Simulation summary

HfNbSi2O8 (space group I-4); GGA-PBEsol; crystallographic density D_x 6.663 g/cm3; mean nearest-neighbour distance 1.741 Å; unit-cell edge length a 4.716 Å; c lattice constant 10.21 Å; mean Nb-site bond distance (CN = 8) 2.157 Å
GaN (space group P-6m2); rVV10; crystallographic density D_x 4.866 g/cm3; mean nearest-neighbour distance 1.871 Å; unit-cell edge length a 3.241 Å; c lattice constant 6.284 Å; mean Ga-site bond distance (CN = 3) 1.871 Å; vs measured: GaN (wurtzite, P63mc): density 6.1 g/cm³ (300 K)
C2 Mo1 Si1 (space group Ima2); GGA-PBE; crystallographic density D_x 5.222 g/cm3; mean nearest-neighbour distance 1.931 Å; unit-cell edge length a 6.346 Å; length of lattice vector b 6.621 Å; c lattice constant 8.964 Å
Ag3 Ni3 Sn2 (space group Pm); GGA-PBE; crystallographic density D_x 9.491 g/cm3; mean nearest-neighbour distance 2.640 Å; unit-cell edge length a 5.563 Å; length of lattice vector b 4.349 Å; c lattice constant 5.593 Å; β (conventional cell) 107.6 deg